crystal	space group	system	functional	remark	formation energy [eV]
AlFeLa<sub>2</sub>O<sub>6</sub>	#148	neutral vacancy on the Al sublattice, vs. pure elements, 40 atoms/cell	DFT (PBEsol)	-	6.27
ordered AlP<sub>0.75</sub>As<sub>0.25</sub>	#8	neutral vacancy on the P sublattice (site 3 of 3), vs. pure elements, 32 atoms/cell	PET-OMat-S+D3(BJ) (machine-learned potential)	-	3.84
B2 HgMn	-	neutral antisite Mn on the Hg sublattice, mercury-rich, 32 atoms/cell	PET-OMat-S (machine-learned potential)	doubtful	0.06
AlNb<sub>2</sub>	#194	neutral antisite Al on the Nb sublattice (11-fold site), niobium-rich, 36 atoms/cell	DFT (PBEsol)	-	0.55
trigonal tellurium	-	neutral F interstitial, vs. pure elements, 27 atoms/cell	RPBE	doubtful: it includes the strain energy of another functional's geometry	-1.14
L12 Rh<sub>3</sub>Ti	-	neutral antisite Rh on the Ti sublattice, titanium-rich, 32 atoms/cell	DFT (r2SCAN)	-	3.68
CsCl-type RuSi	Pm-3m	neutral Si vacancy, 32-atom cell, Ru-rich	DFT (r2SCAN)	doubtful: it includes the strain energy of another functional's geometry	-0.37
Mg3ZnS4	Cmmm	neutral S vacancy (next to 4 Mg and 2 Zn), 32-atom cell, from the pure elements	DFT (PBEsol)	-	3.28
InN<sub>3</sub>Sc<sub>2</sub>	#164	neutral N interstitial, +3% biaxial strain in the (0001) plane (cubic {111}), 24-atom supercell, referenced to the pure elements	MACE-MPA-0 (machine-learned potential)	-	2.71
CN<sub>2</sub>TiW<sub>2</sub>	#187	neutral antisite N on the C sublattice, vs. pure elements, 24 atoms/cell	DFT (PBE)	doubtful: it includes the strain energy of another functional's geometry	-0.10
AgAl	#156	neutral vacancy on the Ag sublattice (site 1 of 4), silver-rich, 32 atoms/cell	DFT (PBEsol)	-	0.98
ordered Zr<sub>0.5</sub>Ti<sub>0.5</sub>Si<sub>2</sub>	#38	neutral vacancy on the Si sublattice (site 3 of 4), vs. pure elements, 30 atoms/cell	DFT-LDA	doubtful: it includes the strain energy of another functional's geometry	1.88
Ge<sub>3</sub>N<sub>8</sub>Si<sub>2</sub>Sn	#6	neutral vacancy on the Ge sublattice (site 2 of 3), vs. pure elements, 28 atoms/cell	PET-OMat-S (machine-learned potential)	-	8.30
Li<sub>16</sub>NbOP<sub>8</sub>Ta	#146	neutral vacancy on the Li sublattice (site 3 of 8), vs. pure elements, 27 atoms/cell	DFT (PBE)	doubtful: it includes the strain energy of another functional's geometry	2.15
MoS<sub>4</sub>Ti	#187	neutral antisite S on the Mo sublattice, vs. pure elements, 24 atoms/cell	PBE+D3(BJ)	-	5.47
PtPdSi	F-43m	neutral Si interstitial, 24-atom cell, from the pure elements	PET-OMat-S (machine-learned potential)	-	1.54
Ba<sub>2</sub>O<sub>6</sub>SnTi	#225	neutral vacancy on the Sn sublattice, vs. pure elements, 40 atoms/cell	MACE-MPA-0+D3(BJ) (machine-learned potential)	-	9.73
TaPbS2	P63/mmc	neutral Ta interstitial, 32-atom cell, from the pure elements	DFT (r2SCAN)	doubtful: it includes the strain energy of another functional's geometry	2.60
NiAs-type nickel bismuthide	-	neutral antisite Bi on the Ni sublattice, nickel-rich, 32 atoms/cell	DFT (r2SCAN)	-	2.40
SnSiC2	P3m1	neutral Sn vacancy (site 1 of 3), 36-atom cell, from the pure elements	PBE+D3(BJ)	doubtful: it includes the strain energy of another functional's geometry	5.78
MgO<sub>2</sub>Pb	#99	neutral vacancy on the O sublattice, vs. pure elements, 32 atoms/cell	DFT-LDA	doubtful: it includes the strain energy of another functional's geometry	4.84
MgZn2Te3	Pmm2	neutral Zn vacancy (site 2 of 3), 24-atom cell, from the pure elements	MACE-MPA-0 (machine-learned potential)	-	2.04
MoS<sub>3</sub>TaTe	#156	neutral Ta interstitial, vs. pure elements, 24 atoms/cell	PBE+D3(BJ)	-	-0.56
nickeline (NiAs)	P63/mmc	neutral Ni vacancy, 32-atom cell, As-rich	DFT (PBEsol)	-	0.15
ordered Hf<sub>0.5</sub>Zr<sub>0.5</sub>	#187	neutral vacancy on the Hf sublattice, hafnium-rich, 36 atoms/cell	DFT (r2SCAN)	-	2.48
cubic BaSnO3	Pm-3m	neutral O interstitial, 40-atom cell, from the pure elements	MACE-MPA-0 (machine-learned potential)	-	1.77
δ-Al3Ni2	P-3m1	neutral Ni-on-Al antisite (6-fold site), 30-atom cell, Ni-rich	DFT (PBE)	doubtful	0.64
Hf<sub>2</sub>YZr	#25	neutral vacancy on the Hf sublattice (next to 6 Hf, 2 Y and 4 Zr), vs. pure elements, 32 atoms/cell	DFT (PBEsol)	-	2.71
AsGa<sub>3</sub>PSb	#44	neutral antisite P on the Sb sublattice, vs. pure elements, 30 atoms/cell	PBE+D3(BJ)	doubtful: it includes the strain energy of another functional's geometry	-0.77
BaAl4	I4/mmm	neutral Ba vacancy, 45-atom cell, Al-rich	rSCAN	doubtful: it includes the strain energy of another functional's geometry	1.68
Hf2GeSiO8	I-4m2	neutral O vacancy (next to 1 Si), 36-atom cell, from the pure elements	DFT-LDA	doubtful: it includes the strain energy of another functional's geometry	6.19
CdMg<sub>2</sub>O<sub>4</sub>Zn	#8	neutral vacancy on the Zn sublattice, vs. pure elements, 32 atoms/cell	DFT (r2SCAN)	-	6.27